DFT results

| Formula | Symmetry | Case | Method | Remark | Result |
|---|---|---|---|---|---|
| wurtzite aluminium nitride | P6$_3$mc, hexagonal | (Ga$_\text{Al}$ + N$_\text{i}$) complex, charge +2, spin 1/2, about C1 symmetry, nucleus: N with 1 N at 1.18 Å and 2 Al at 1.95 to 2.00 Å, part of the defect, 1.18 Å from the atom with the most spin | r2SCAN on HSE06 geometries | in a test radical the isotropic part was over 25% off the all-electron value | isotropic ¹⁴N hfcc 6.93 MHz; ¹⁴N anisotropic hyperfine constant b (A∥ = a + 2b) 16.2 MHz |
| zinc blende boron nitride | - | (C$_\text{N}$ + C$_\text{N}$) complex, charge -1, spin 1/2, about C2v symmetry, nucleus: N with 4 B at 1.56 to 1.59 Å, 2.58 Å from the atom with the most spin, mean of 2 alike | DD-PBE0 on HSE06 geometries | - | isotropic ¹⁴N hfcc 7.02 MHz; ¹⁴N anisotropic hyperfine constant b (A∥ = a + 2b) 2.15 MHz; ¹⁴N nuclear quadrupole coupling constant 0.19 MHz; spin density integrated over the atom's Voronoi cell 0.034 electrons |
| wurtzite gallium mononitride | P6$_3$mc, hexagonal | (B$_\text{Ga}$ + Ga$_\text{i}$) complex, charge 0, spin 1/2, about Cs symmetry, nucleus: N with 4 Ga at 1.91 to 1.98 Å, 2.66 Å from the atom with the most spin, mean of 2 alike | PBEsol on HSE06 geometries | - | isotropic ¹⁴N hfcc 4.32 MHz; ¹⁴N anisotropic hyperfine constant b (A∥ = a + 2b) 0.59 MHz; ¹⁴N nuclear quadrupole coupling constant -0.90 MHz; spin density integrated over the atom's Voronoi cell 0.012 electrons |
| beta-trisilicon tetranitride | P6$_3$/m, hexagonal | Cd$_\text{Si}$ defect, charge 0, spin 1, about Cs symmetry, nucleus: N with 3 Si at 1.74 to 1.77 Å, 2.86 Å from the atom with the most spin, mean of 2 alike | DD-PBE0 on HSE06 geometries | - | isotropic ¹⁴N hfcc 2.12 MHz; ¹⁴N anisotropic hyperfine constant b (A∥ = a + 2b) 1.86 MHz; ¹⁴N nuclear quadrupole coupling constant -1.70 MHz; spin density integrated over the atom's Voronoi cell 0.063 electrons |